DFT results

Calculations on the band of the C-C stretch of CH3 bonded to C (mixed with the rock of CH3 bonded to C; the higher in wavenumber of 2 such; 2 modes per cell) at the reacting site after the step O-H* + O-Hf(NEtMe)3* → (O)2Hf(NEtMe)2* + HNEtMe (earlier: Hf(NEtMe)4 binds at O-H and loses NEtMe as HNEtMe) on amorphous SiO$_{2}$ with 4.1 OH/nm² (1.5 nm² surface cell) with DFT (PBEsol) (remark: such values missed their lab check in r2SCAN+rVV10; one small patch, and a learned potential made the glass; the product may have lower forms) yield an intensity-weighted mean harmonic frequency of 1048 cm⁻¹.